Calculated properties

| Compound | System | Method | Si-O distance (center to ligand) [Å] | O-Si-O angle [degrees] |
|---|---|---|---|---|
| gaseous Si(OMe)3 | name: trimethoxosilicon | ωB97X-D3(BJ) | 1.641 | 108 |